Simulation summary

Pm-3m NdCd(111) on P63mc GaN(10-10), fit 2 by r2SCAN+rVV10 (remark: this method failed a lab check: work of separation) → work of separation 2.18 J/m^2
Fm-3m NaCl(100) on P42/nmc HfO2(001) by r2SCAN+rVV10 → work of separation 0.302 J/m^2, minimum distance across the interface d$_{min}$ 2.61 Å, interface dipole -0.545 eV
Al(111) [Fm$\bar{3}$m]/Ni(111) [Fm$\bar{3}$m] stack by r2SCAN+rVV10 → work of separation 4.01 J/m^2, minimum distance across the interface d$_{min}$ 2.24 Å, contact potential -0.855 eV
Fm-3m SrCl2(110) on P63mc CdSe(11-20), fit 4 by r2SCAN+rVV10 → work of separation 0.281 J/m^2, minimum distance across the interface d$_{min}$ 2.58 Å, interface dipole -0.875 eV
Bi(01$\bar{1}$2) [R$\bar{3}$m]/HfO$_2$(11$\bar{1}$) [P2$_1$/c] stack by r2SCAN+rVV10 (remark: this method failed a lab check: work of separation) → work of separation 0.488 J/m^2
CdS(11$\bar{2}$0) [P6$_3$mc]/Ca$_2$V$_2$O$_7$(101) [P$\bar{1}$] stack by r2SCAN+rVV10 → work of separation 0.526 J/m^2, minimum distance across the interface d$_{min}$ 2.28 Å, interface dipole 1.05 eV
P63/mmc Nb2AlC(0001) on P63mc AlN(0001)A by r2SCAN+rVV10 (remark: this method failed a lab check: work of separation) → work of separation 4.50 J/m^2
RuSi(100) [P2$_1$3]/OsSi(100) [P2$_1$3] stack by r2SCAN+rVV10 → work of separation 5.41 J/m^2, minimum distance across the interface d$_{min}$ 2.37 Å, interface dipole -0.203 eV
ScN(100) [Fm$\bar{3}$m]/Cd$_2$GeAs$_4$(001) [Pnma] stack by r2SCAN+rVV10 → work of separation 0.546 J/m^2, minimum distance across the interface d$_{min}$ 2.40 Å, interface dipole -1.12 eV
R-3m PdCoO2(01-12) on P-3m1 CaMg2N2(0001) by r2SCAN+rVV10 (remark: this method failed a lab check: work of separation) → work of separation 1.50 J/m^2
P42/mnm CoGa3(001) on F-43m ZnTe(100) by r2SCAN+rVV10 (remark: this method failed a lab check: work of separation) → work of separation 1.71 J/m^2
Pnma CaSnO3(010) on Pnma Ca2GeO4(010) by r2SCAN+rVV10 → work of separation 1.61 J/m^2, minimum distance across the interface d$_{min}$ 2.04 Å, interface dipole 0.808 eV
NaF(100) [Fm$\bar{3}$m]/FeSe$_2$(010) [Pnnm] stack by r2SCAN+rVV10 → work of separation 0.219 J/m^2, minimum distance across the interface d$_{min}$ 3.04 Å, interface dipole -0.261 eV
Cu(100) [Fm$\bar{3}$m]/MgAu(100) [Pm$\bar{3}$m] stack, lattice match 3 by r2SCAN+rVV10 → work of separation 2.67 J/m^2, minimum distance across the interface d$_{min}$ 2.43 Å, contact potential -0.190 eV
CaTiO$_3$(010) [Pnma]/CuScO$_2$(11$\bar{2}$0) [P6$_3$/mmc] stack by r2SCAN+rVV10 → work of separation 1.73 J/m^2, minimum distance across the interface d$_{min}$ 1.92 Å, interface dipole 0.880 eV
KCl(100) [Fm$\bar{3}$m]/Ca$_2$PI(10$\bar{1}$4) [R$\bar{3}$m] stack by r2SCAN+rVV10 → work of separation 0.578 J/m^2, minimum distance across the interface d$_{min}$ 2.88 Å, interface dipole -1.53 eV
WC(11$\bar{2}$0) [P$\bar{6}$m2]/ZrNi$_3$(10$\bar{1}$0) [P6$_3$/mmc] stack by r2SCAN+rVV10 → work of separation 4.81 J/m^2, minimum distance across the interface d$_{min}$ 2.16 Å, contact potential -0.0497 eV
Fm-3m Co2MnSi(110) on F-43m BeTe(110) by r2SCAN+rVV10 (remark: this method failed a lab check: work of separation) → work of separation 1.79 J/m^2
Rb$_2$SnCl$_6$(100) [Fm$\bar{3}$m]/Rb$_2$TeCl$_6$(100) [Fm$\bar{3}$m] stack, lattice match 3 by r2SCAN+rVV10 → work of separation 0.539 J/m^2, minimum distance across the interface d$_{min}$ 3.54 Å, interface dipole -0.123 eV
TiAlN$_2$(001) [P4/mmm] [rock salt (100)]/GaF$_3$(11$\bar{2}$0) [R$\bar{3}$c] stack by r2SCAN+rVV10 (remark: this method failed a lab check: work of separation) → work of separation 2.34 J/m^2
LaPt$_2$(110) [Fd$\bar{3}$m]/BP(110) [F$\bar{4}$3m] stack by r2SCAN+rVV10 (remark: this method failed a lab check: work of separation) → work of separation 2.48 J/m^2
ZrSi$_2$(001) [Cmcm]/TiSb$_2$(110) [I4/mcm] stack by r2SCAN+rVV10 → work of separation 2.03 J/m^2, minimum distance across the interface d$_{min}$ 2.50 Å, contact potential -0.601 eV
Fm-3m SrS(100) on P42/mmc PtS(001), fit 2 by r2SCAN+rVV10 → work of separation 0.339 J/m^2, minimum distance across the interface d$_{min}$ 3.12 Å, interface dipole -0.761 eV
Im-3m K(111) on R-3m CdCl2(0001) by r2SCAN+rVV10 (remark: this method failed a lab check: work of separation) → work of separation 0.381 J/m^2